First-principles data

PBEsol on HSE06 geometries run on monoclinic hafnium(IV) oxide, N–Sn complex (NO–SnHf), charge 0, spin 1/2, on the O site with 3 Hf at a mean 2.08 Å, about C1 symmetry, nucleus: Hf with 6 O at 2.04 to 2.25 Å and 1 N at 2.19 Å, 2.19 Å from the atom with the most spin (remark: this charge is never the stable one) finished: Voronoi atomic spin population ρ = -0.007 electrons
r²SCAN+rVV10 run on amorphous SiO₂ surface model (OH coverage = 4.1 nm⁻²), band of the C-H stretch of CH bonded to two C and Hf (5 modes per cell) at the reacting site before the step O-H* + (O)2Hf(C5H5)(NMe2)* → (O)3Hf(C5H5)* + HNMe2 (earlier: HfCp(NMe2)3 binds at O-H and loses NMe2 as HNMe2, then the grafted group loses NMe2 as HNMe2 to another O-H), cell covering 1.5 square nanometres (remark: such values missed their lab check in r2SCAN+rVV10; one small patch, and a learned potential made the glass) finished: harmonic wave number of the lowest-energy mode in the band = 3198 cm⁻¹, ν̃_harm of the band's highest-wavenumber component = 3230 cm⁻¹
DFT (r2SCAN) run on amorphous In-Ga-Zn oxide (In:Ga:Zn = 1:4:1), O atom (bonded to 2 In, 1 Ga and 1 Zn; 3.56 Å from the defect) at an O vacancy (charge 0; the missing O was bonded to 3 Ga; nearest metals Ga at 1.5 Å, Ga at 1.7 Å, Ga at 2.5 Å, Ga at 3.3 Å and Ga at 3.5 Å) (remark: not checked against measurements; a learned potential made the glass; with the core hole its sign may differ) finished: O 1s binding energy shift in the initial-state approximation, relative to the O mean in the pristine film = 0.29 eV, O 1s binding energy shift without final-state effects, relative to the same atom in the absence of the defect = -0.01 eV
CCSD(T) with measured sublimation enthalpies run on reaction Ir(CH2CHCH2)(CO)3(g) + 17/4 O2(g) → Ir(s) + 3 CO2(g) + 3 CO(g) + 5/2 H2O(g) finished: ΔH_r at 298 K = -17.86 eV
PBEsol on HSE06 geometries run on theta-aluminum(III) oxide, Hf at the Al position (HfAl), charge 0, spin 1/2, on the Al site with 6 O at a mean 1.93 Å, about Cs symmetry, nucleus: O with 3 Al at 1.80 to 1.99 Å and 1 Hf at 2.25 Å, 2.25 Å from the atom with the most spin, mean of 2 alike finished: isotropic ¹⁷O HFCC = -19.3 MHz, anisotropic ¹⁷O hyperfine coupling constant b (A∥ = a + 2b) = -1.13 MHz, e²qQ/h for ¹⁷O = 1.19 MHz, Voronoi atomic spin population ρ = 0.019 electrons
r²SCAN+rVV10 run on amorphous Ta₂O₅ network, reaction Ta-O + H2S → Ta-SH + H-O of one molecule with one Ta-O bond, in the final state of the reaction at Ta in 6-fold O coordination, cleaving a typical 2.02 Å bond to O that linked 2 Ta at an angle of 167° (remark: a learned potential made the glass; other bonds change too; the attacked bond doesn't fully break) finished: distance between the attacked Ta and the leaving O = 2.30 Å, Ta–S distance (attacked atom to the molecule's S) = 2.61 Å, S(molecule)–H(transferred) distance = 3.79 Å, internuclear distance r from the migrating H to the leaving-group O = 0.99 Å
DFT-PBEsol run on monoclinic zirconium(IV) oxide, S at an interstitial site (Sᵢ), lowest-energy structure on the migration pathway (remark: a rival form or path lies close; not checked against measurements) finished: lowest principal elastic dipole moment at charge +2 and E_F = E_v (positive sign: defect expands the lattice) = 6.7 eV, P_2 (principal elastic dipole components ordered P_1 ≤ P_2 ≤ P_3, positive = expansive), q = +2, E_F = E_VBM = 10.3 eV, largest principal value of the elastic dipole tensor in charge state +2 with the Fermi level at the VBM (positive for lattice expansion) = 18.2 eV
LC-ωPBE-D3(BJ)/SMD//B3LYP-D4 run on the aqueous cleavage of the Si-N bond of Si(OH)F2-NHSiH3 (a cluster model of silicon nitride) by HO2⁻ (keeping its O-O bond), 3 further explicit waters, etchant at 1 mol/L, associative path (remark: this method missed its lab check; a deeper minimum may come first, from which it would be higher; ωB97M-V's Si-N barriers are far below those from measured etch rates) finished: effective activation Gibbs energy at 25 °C (maximum rise above the lowest preceding minimum, reactants included) = 45.3 kJ mol⁻¹, per-bond log10 TST rate (rate in s⁻¹) for 1 M etchant at T = 25 °C = 4.9